Simulation summary

When YNi2B2C (space group I4/mmm) is calculated with DFT (PBEsol), the ρ × λ parallel to the c axis is 12.07 10⁻¹⁶ Ω m².
When TiAl3-type Ga3Ta is calculated with DFT (r2SCAN), the ρ × λ parallel to the c axis is 37.29 10⁻¹⁶ Ω m².
We ran DFT (r2SCAN) on Nb2ZrC3 (space group P-3m1) (on the lattice of Hf2ZrC3) and found that its ρ × λ parallel to the c axis is 14.68 10⁻¹⁶ Ω m².
We ran DFT (r2SCAN) on VWCS (space group R3m) and found that its ρ × λ parallel to the c axis is 12.46 10⁻¹⁶ Ω m².
When ZrHf2C2N (space group P-3m1) (at the lattice parameters of Hf2TaC2N) is calculated with DFT (PBEsol), the ρ × λ parallel to the c axis is 22.17 10⁻¹⁶ Ω m².
We ran DFT (PBEsol) on hcp Re and found that its ρ × λ parallel to the c axis is 4.489 10⁻¹⁶ Ω m².
We ran DFT (PBEsol) on WNb (space group P4/nmm) ((2,2) superlattice) and found that its ρ × λ parallel to the c axis is 7.941 10⁻¹⁶ Ω m².
We ran DFT (PBEsol) on L12 Ni3Ge (space group Pm-3m) (uniaxial [111] strain of +2.4%) and found that its ρ × λ parallel to the c axis is 27.47 10⁻¹⁶ Ω m², its energy difference ΔE with respect to the unstrained lattice is 5.803 meV per atom and its longitudinal stress in uniaxial tension (+) or compression (−) is 6.913 GPa.
When delta-WC (at 7.5 GPa) is calculated with DFT (PBEsol), the ρ × λ parallel to the c axis is 27.12 10⁻¹⁶ Ω m².
We ran DFT (PBEsol) on kotulskite (PdTe) (space group P63/mmc) and found that its ρ × λ parallel to the c axis is 6.850 10⁻¹⁶ Ω m².
When Ni2LaB2C (space group I4/mmm) is calculated with DFT (PBEsol), the ρ × λ parallel to the c axis is 18.54 10⁻¹⁶ Ω m².
We ran DFT (r2SCAN) on NbSiAs (space group P4/nmm) (+2% biaxial strain in (001), no Poisson relaxation) and found that its ρ × λ parallel to the c axis is 51.83 10⁻¹⁶ Ω m², its energy difference ΔE with respect to the unstrained lattice is 15.11 meV per atom and its mean biaxial stress (tension positive) is 7.121 GPa.
When nickeline (NiAs) (space group P6_3/mmc) ((0001) biaxial strain, ε = -1%) is calculated with DFT (PBEsol), the ρ × λ parallel to the c axis is 7.780 10⁻¹⁶ Ω m², the energy difference ΔE with respect to the unstrained lattice is 2.055 meV per atom and the mean biaxial stress (tension positive) is -2.461 GPa.
When Be (space group P63/mmc) (at 2.5 GPa) is calculated with DFT-LDA, the ρ × λ parallel to the c axis is 25.53 10⁻¹⁶ Ω m².
When TiZrN2 (space group P-6m2) (on the lattice of HfZrN2) is calculated with DFT (PBEsol), the ρ × λ parallel to the c axis is 8.382 10⁻¹⁶ Ω m².
When TiAl3-type Ga3Nb is calculated with DFT (r2SCAN), the ρ × λ parallel to the c axis is 41.37 10⁻¹⁶ Ω m².